{"formula": "bare (111) face of copper", "case": "reaction CoCp(CO)2 → C7H4CoO2* + H* (by C-H scission; CoCp(CO)2 = dicarbonyl(cyclopentadienyl)cobalt), 0.88 nm² cell, gas at 10 Pa", "xc": "transition-state theory on optB88-vdW//r2SCAN+rVV10", "remark": "r2SCAN+rVV10 missed its lab check on sticking probabilities", "log10 of the reverse rate constant in s⁻¹ (250 °C)": 4.5, "log10 of the reaction probability per collision (250 °C)": -8.0}
{"formula": "TiN (100), bare", "case": "reaction Ru(tmm)(CO)3 → Ru(tmm)(CO)2* + CO* (Ru(tmm)(CO)3 = tricarbonyl(trimethylenemethane)ruthenium) at a full inhibitor layer of dichlorodimethylsilane (bound by SiMe2Cl2 → SiC2H6Cl* + Cl*; 1.7 per nm²), less one molecule per cell,, 1.78 nm² cell, gas at 10 Pa", "xc": "transition-state theory on r2SCAN+rVV10", "remark": "not checked against measurements; from a constrained structure, not a true saddle; with estimated vibrations", "log10 of the reverse rate constant in s⁻¹ (250 °C)": 10.4}
{"formula": "bare W(110)", "case": "reaction W(CO)6 → W(CO)5* + CO* at a full inhibitor layer of aniline (bound by aniline → C6H6N* + ½ H2; 2.7 per nm²), less one molecule per cell,, 1.48 nm² cell, gas at 10 Pa", "xc": "transition-state theory on rev-vdW-DF2//r2SCAN+rVV10", "remark": "not checked against measurements; from a constrained structure, not a true saddle; other bonds change too; the top may be a constrained point on the way into the layer; with estimated vibrations", "log10 of the reverse rate constant in s⁻¹ (250 °C)": -17.6}